According to r²SCAN+rVV10 shifted to the HSE06 gap, sulphur (S) (space group P2_12_12_1) has a refractive index at long wavelengths of 2.34, an electronic permittivity of 5.48, a refractive index at 589 nm of 2.49, a birefringence at long wavelengths of 0.301, a birefringence at 589 nm of 0.376 and an onset of direct absorption at 1 per μm of 2.86 eV. Measurements on S (Fddd) find a refractive index of 2.038 (native sulphur). Measurements on S (orthorhombic, Fddd) find a size of the birefringence of 0.282 (mean value).
At the r²SCAN+U shifted to the HSE06 gap level, wolframite-type MnReO4 (space group P2/c) shows a refractive index at long wavelengths of 2.78, an electronic permittivity of 7.72, a refractive index at 589 nm of 2.32, a birefringence at long wavelengths of 0.408, a birefringence at 589 nm of 0.944 and an onset of direct absorption at 1 per μm of 1.62 eV.